When the gas-phase reaction cyclo[CH(CH3)CH2CH2CH2CH2CH2] → cyclo[C(CH3)CH2CH2CH2CH2CH] + H2 is calculated with r²SCAN-D4//PBE0-D3(BJ) (remark: not checked against measurements), the reaction enthalpy at 298 K is 113.2 kJ/mol.

When an extra Rh atom in fluorosilicate glass (SiOF) with 7% F (charge +1, mean over cells) is calculated with r²SCAN (remark: not checked against measurements; the glass is a bond-switching model), the overall barrier to travel 10 Å from the most stable position is 0.57 eV.

When gaseous Fe(CO)3 (name: tricarbonyliron) is calculated with ωB97M-V//ωB97X-D3(BJ) (remark: unsure, as CCSD(T) disagrees), the adiabatic ionization energy is 6.62 eV.

We ran CCSD(T)//ωB97X-D3(BJ) on gas-phase dissociative attachment (e + Rh(OH)2 → OH + Rh(OH)⁻) (remark: not checked against measurements; a ground state's spin is unsure) and found that its thermochemical threshold at 0 K is 2.27 eV.

When a Ga atom (bonded to 4 O; 3.80 Å from the defect) at an O vacancy (charge 0; the missing O was bonded to 2 In, 1 Ga and 1 Zn; nearest metals Ga at 1.6 Å, In at 1.9 Å, Zn at 2.0 Å, In at 2.3 Å and In at 3.6 Å) in a-InGaZnO4 (cooling rate 270 K/ps) is calculated with HSE06 on r²SCAN geometries (remark: such values missed their lab check; a learned potential made the glass), the ⁷¹Ga quadrupole coupling constant (C_Q) is 12.8 MHz.

When a surface Mo atom (bonded to H and 10 Mo; level with the adsorbate-free surface's top heavy atom; one of 2 alike) beside reacted B2H6 (split into B2H5 (on Mo) and H (on Mo)) on bare Mo(110) surface (θ = 0.89 nm⁻²) is calculated with r²SCAN+rVV10 (remark: other products may be lower), the bonded Mo–H distance is 1.91 Å, the shortest Mo-Mo bond distance is 2.64 Å and the upper end of the Mo–Mo bond-length range is 3.14 Å.

When O vacancy with added N near the amorphous HfO2/amorphous InGa3Zn2O8 interface (z = 2.0 Å into amorphous HfO2, with z = 0 at interface 1) is calculated with HSE (remark: one site in one model; this method missed its lab check), the 14N isotropic hyperfine interaction at the main spin-bearing atom, charge state +2 is 30.0 MHz.

We ran rev-vdW-DF2 on PH adsorbed on Al/Co-terminated CoAl(110) and found that its q_Bader(ads) is -0.68 e, its ΔWF on adsorption, 0.91 nm² per adsorbate is -0.30 eV and its highest-frequency harmonic mode of the adsorbate is 2238 cm⁻¹.

We ran LAK on r²SCAN geometries on a Ga atom (bonded to 4 O at 1.83 to 1.87 Å) (the highest in coupling of 4 such) in a-In–Ga–Zn–O with cation ratio In:Ga:Zn = 1:4:1 (quenched, defect-free, sample ID 1) (remark: such values missed their lab check; a learned potential made the glass) and found that its ⁷¹Ga quadrupole coupling constant (C_Q) is 19.6 MHz.

When an H atom (of a hydroxyl; nearest O at 0.969 and 2.38 Å; its O has Ga at 1.85 Å (which has 4 O), Ga at 1.94 Å (5 O)) at interstitial H (charge -1; as a hydroxyl; nearest metals Ga at 2.4 Å, Ga at 2.4 Å, Ga at 2.8 Å, Ga at 3.0 Å and Ga at 3.3 Å) in non-crystalline Ga2O3 is calculated with LAK on r²SCAN geometries (remark: such values missed their lab check, which had only other elements; a learned potential made the glass; metals trap two of the electrons, and in HSE06 such forms are almost never as stable as charge +1; includes a lasting rearrangement of the glass), the C_Q (e²qQ/h) of ²H is 0.286 MHz and the EFG asymmetry parameter η is 0.08.

When dissociation of adsorbed MoI4 into MoI3* and I* on Si-terminated Mo3Si(110) is calculated with harmonic transition-state theory on r²SCAN+rVV10//rev-vdW-DF2 (remark: the same calculation in rev-vdW-DF2 missed its lab check on barriers; it probably has a faster way to split), the log10 k_fwd (s⁻¹) at 200 °C is 9.7, the log10 k_fwd (s⁻¹) at 300 °C is 10.2, the log10 k_fwd (s⁻¹) at 400 °C is 10.6, the log10 of the reverse reaction rate per site in s⁻¹ at unit coverages and 300 °C is 1.9 and the log10 of the reactive sticking coefficient at 300 °C is 0.0.

We ran ωB97X-D3(BJ) on gaseous AlFBr⁺ (singlet, cation of: bromofluoroaluminium) and found that its harmonic wavenumber of normal mode 1 of 4 in order of increasing frequency is 159 cm⁻¹, its harmonic wavenumber of normal mode 2 of 4 in order of increasing frequency is 160 cm⁻¹, its harmonic wavenumber of normal mode 3 of 4 in order of increasing frequency is 422 cm⁻¹ and its harmonic wavenumber of normal mode 4 of 4 in order of increasing frequency is 1023 cm⁻¹.

When Ga in place of one Ir atom 0.7 Å below the stepped Ir(211) surface is calculated with BEEF-vdW on rescaled rev-vdW-DF2 geometries (remark: the same calculation in rev-vdW-DF2 missed its lab check on pure metals), the substitution energy E_sub with GaH3 gas minus 3/2 H2 as the Ga reservoir and solid Ir as the Ir reservoir is -2.75 eV and the segregation energy relative to the equivalent site 4.6 Å below the surface (negative if this site is favored) is -1.19 eV.

We ran LDA on r²SCAN geometries on glide on (110) with slip vector 1/2[1-10] in titanium(III) nitride (TiN) in Fm-3m (biaxially stretched by 2% in the plane) (remark: not checked against measurements) and found that its γ_usf with in-plane atomic positions held fixed and relaxation along the plane normal is 1536 mJ/m².

We ran DD-r²SCAN on a cadmium dopant on a silicon site (CdSi) in alpha-quartz silicon(IV) oxide (N↑ − N↓ equivalent to 4 μB at q = +2 and 3 μB at q = +1, higher-lying local minimum at q = +1) (remark: the same atoms are lower as another defect; the spin is unsure; such values missed their lab check) and found that its full width at half maximum of the emission band at 0 K for electron capture at charge +2 is 0.60 eV.

When a perovskite SrTiO3 supercell of 4 formula units with 1 Ti replaced by Zn and 1 O removed (clamped single-domain crystal at 0 K, lowest-energy atomic arrangement found, optimized at zero stress, space group Cm, referred to pseudocubic axes a ≤ b ≤ c) is calculated with r²SCAN+rVV10 with PBEsol's Born charges and ε∞ (remark: this method missed its lab check; a very soft mode makes the permittivity uncertain along one axis; the cell is polar, so this may be a frozen ferroelectric's response; its symmetry isn't settled; omits the quantum motion that keeps real SrTiO3 non-polar), the mean static dielectric constant ε_0 is 144, the static relative permittivity along the a axis is 65.4, the static κ along the b axis is 171 and the static dielectric tensor component ε_cc is 194.

When a surface Hf atom (bonded to 6 O, and to O of the adsorbate; 1.6 Å below the adsorbate-free surface's top heavy atom; one of 2 alike) beside the adsorbed product of the step O-MoO2Cl* + H2O → O-MoO2(OH)* + HCl (earlier: MoO2Cl2 binds at O-H and loses Cl as HCl) on hydroxyl-covered monoclinic HfO2(-111) with OH densities of 2.3 nm⁻² (terminal) and 2.3 nm⁻² (bridging) (θ = 0.76 nm⁻²) is calculated with r²SCAN ΔSCF on r²SCAN+rVV10 geometries (remark: its lab check passed, but had no case like this; its calibration, in a metal, may not carry over; the product may have lower forms; less sure for a transition metal in a compound), the E_B(Hf 4f7/2) (adsorbate-free surface E_vac = 0, calibrated to one experimental line) is 21.47 eV.

We ran ωB97M-V/SMD//B3LYP-D4 on the aqueous cleavage of the Si-N bond of SiF-NH at a corner of the cage Si4(NH)6, whose other corners bear H (a cluster model of silicon nitride) by HF2⁻ (3 further explicit waters, etchant at 1 mol/L, associative path) (remark: this method missed its lab check) and found that its ΔG of the reactant complex vs. separated reactants (25 °C) is 28.2 kJ/mol, its Gibbs free energy of the first transition state (Si-F bond formation and H transfer) relative to the separated reactants at 25 °C is 36.0 kJ/mol, its ΔG(INT1, adduct) at 25 °C relative to separated reactants is -27.3 kJ/mol, its G(INT2, adduct) − G(separated reactants) at 25 °C is -31.1 kJ/mol, its G_rel(TS2) at 25 °C (Si–N bond rupture, isolated reactants = 0) is -28.4 kJ/mol and its ΔG of the product complex vs. separated reactants (25 °C) is -103.1 kJ/mol.

We ran r²SCAN+rVV10//rev-vdW-DF2 on CHCHCHCC* dissociation to CHCHCC* + CH* on Al3Ta(110)-Al (remark: the same calculation in rev-vdW-DF2 missed its lab check) and found that its activation energy (E_a) relative to the adsorbed reactant state is 1.74 eV.

When C on Te's site in rhombohedral Bi2Te3 in R-3m (on the 6c site with 3 Bi + 2 Te neighbours at a mean 3.36 Å) is calculated with HSE (remark: spin-orbit coupling matters here, and is left out; may be too deep; this method missed its lab check), the double acceptor level (-1/-2) above E_v is 0.34 eV and the double acceptor level (-1/-2) below E_c is 0.50 eV.

When polar orthorhombic (Pca21) Hf0.5Zr0.5O2 with Ca on 3.12% of the cation sites and compensating vacancies on 1.56% of the O sites (Zr16Hf15CaO63 SQS (one configuration), (111) film, in-plane strain -3% biaxial, single domain, long axis labelled 1, polarization axis labelled 3 with its sense taken from the fluorite parent) is calculated with GGA-PBEsol (remark: not checked against measurements), the stress-form piezoelectric constant (e33) is -2.29 C m⁻², the stress-form piezoelectric constant (e31) is -0.70 C m⁻², the stress-form piezoelectric constant (e32) is -1.97 C m⁻², the stress-form piezoelectric constant (e15) is -0.05 C m⁻² and the stress-form piezoelectric constant (e24) is 0.80 C m⁻².

When AlN(0001), with NH2 on three in four of the top Al atoms and NH3 on the rest, after adsorbing 4.0 HF per nm² (1.00 nm² cell) is calculated with HSE06//r²SCAN+rVV10 (remark: the polar slab has an unscreened field), the E_HOMO of the slab's top half (vs. vacuum level) is -5.93 eV.

We ran r²SCAN on a platinum dopant on a gallium site (PtGa) in wurtzite gallium mononitride in P6_3mc (ground-state configuration in each charge state) (remark: not checked against measurements) and found that its donor level (+1/0) above E_v is 0.64 eV, its pressure derivative of the (+1/0) level position above the valence-band maximum is 2 meV/GPa and its rate of change with pressure of E_C − E_T for the (+1/0) level is 33 meV/GPa.

When the gas-phase reaction Al(NEtMe)3 + NH3 → Al(NH2)(NEtMe)2 + HNEtMe is calculated with CCSD(T)//PBE0-D3(BJ) (remark: not checked against measurements), the reaction enthalpy at 298 K is -4.4 kJ/mol.

When an adlayer of CHC on Al-terminated γ-TiAl(110) (1.37 nm² cell) is calculated with rev-vdW-DF2 (remark: not checked against measurements; the surface itself rearranges), the mean formation energy per adsorbate at 8.8 per nm², against CH4(g) and H2(g) is 2.87 eV.

When gas-phase dissociative attachment (e + HfCl(NH2)2 → NH2 + HfCl(NH2)⁻) is calculated with r²SCAN-D4//ωB97X-D3(BJ) (remark: not checked against measurements), the thermochemical threshold at 0 K is 3.87 eV.

When N on O's site in amorphous In-Ga-Zn oxide (In:Ga:Zn = 1:1:2) (mean over 3 sites with 1 In + 1 Ga + 2 Zn around the defect's anion, Fermi level at the conduction band minimum, against ½N2 and ½O2) is calculated with HSE (remark: a learned potential made the glass; not checked against measurements, and a related check on crystals missed), the charged-state formation energy (q = -1) is 3.46 eV.

We ran optB88-vdW//rev-vdW-DF2 on the elementary step SiH2* → SiH* + H* at the Co/Si-terminated (100) surface of CoSi (remark: the same calculation in rev-vdW-DF2 missed its lab check; the top lies below the separated reactants or products) and found that its activation energy (E_a) relative to the adsorbed reactant state is 0.19 eV.

When the gas-phase silylation MoCl5 + SiHCl3 → Mo(SiCl3)Cl4 + HCl is calculated with transition-state theory with Eckart tunneling on PBE0-D3(BJ)//ωB97X-D3(BJ) (remark: not checked against measurements), the base-10 logarithm of the limiting high-pressure rate constant k_∞ in cm³ molecule⁻¹ s⁻¹ at 100 °C is -28.8, the base-10 logarithm of the limiting high-pressure rate constant k_∞ in cm³ molecule⁻¹ s⁻¹ at 200 °C is -26.0, the base-10 logarithm of the limiting high-pressure rate constant k_∞ in cm³ molecule⁻¹ s⁻¹ at 300 °C is -24.2 and the base-10 logarithm of the limiting high-pressure rate constant k_∞ in cm³ molecule⁻¹ s⁻¹ at 400 °C is -22.9.

When D019 Al3Y in P63/mmc (r2SCAN structure) is calculated with HSE06 + Boltzmann transport with a constant mean free path (remark: the same calculation in r2SCAN missed its lab check; so anisotropic that a polycrystal's value can lie far from the mean), the low-field ordinary Hall constant at 295 K for a field applied along the a direction (positive if hole-like) is 2.49 ×10⁻¹⁰ m³/C, the low-field ordinary Hall coeff. (295 K, B ∥ c, n-type negative) is -0.826 ×10⁻¹⁰ m³/C and the orientation-averaged normal Hall coefficient at 295 K (low field, negative for n-type conduction) is 1.39 ×10⁻¹⁰ m³/C.

When an O atom (bonded to 2 Ga at 1.86 to 1.96 Å and 1 Zn at 1.93 Å; 3.1 Å from the defect's centre; 3.4 Å into the amorphous InGaZnO4 from the interface) at an O vacancy with added 2 F (charge 0; 2.9 Å into the amorphous InGaZnO4 from the interface) in a stack of bilayer model 2 of a-SiO2 on top of a-InGaZnO4 is calculated with HSE06 ΔSCF (remark: atoms' shifts narrowly missed their lab check; one small model of the interface; includes a wider rearrangement of the stack), the O 1s core-level shift (CLS) referenced to the same atom in the defect-free cell is -0.72 eV.

When the gas-phase dissociative ionization e⁻ + BFCl → BCl + F⁺ + 2 e⁻ is calculated with ωB97M-V//ωB97X-D3(BJ) (remark: not checked against measurements), the thermochemical threshold at 0 K is 22.73 eV.